formula, system, method, remark, result
Au at the Σ13 (431)[-111] symmetric tilt grain boundary in bcc Mo, "ground-state solute position, one solute per 1.01 nm² of boundary", r2SCAN, -, closest Au-Mo separation at the solute atom 2.57 Å; Bader charge on the Au solute atom -1.30 e; volume of the Voronoi polyhedron around the Au solute 16.4 Å^3
hydrogen diffusion from below toward the Rh(100) surface, "Γ_H = 10.4 nm⁻² (6 atoms per cell), only the most weakly bound adatom moves, most stable site 2.15–4.3 Å deep → most stable site 0–2.15 Å deep, over-the-barrier only (no tunneling)", r2SCAN+rVV10 + harmonic transition-state theory on rescaled rev-vdW-DF2 geometries and vibrations, not checked against measurements; the saddle leads to a state with another adatom moved, decimal logarithm of the rate constant k in reciprocal seconds at 200 °C 7.2; decimal logarithm of the rate constant k in reciprocal seconds at 300 °C 8.2; decimal logarithm of the rate constant k in reciprocal seconds at 400 °C 8.8